## CdTe, V(Te) defect, charge +2, atom: Te with 4 Cd at 2.76 to 2.88 Å, 4.7 Å from the defect
r2SCAN ΔSCF results
remark: such values missed their lab check, which had only other elements
Te 3d core-level shift relative to the perfect crystal: 0.59 eV
initial-state contribution to the Te 3d core-level shift relative to the perfect crystal: 0.58 eV
final-state contribution to the Te 3d core-level shift relative to the perfect crystal: 0.01 eV